- monoclinic In₂O₉Y₄ (Cm): DFT-PBEsol (remark: doubtful: the cell and its end members may not have kept one structure) mixing energy relative to Y₂O₃ and In₂O₃ in the C2/m structure 31.88 meV atom⁻¹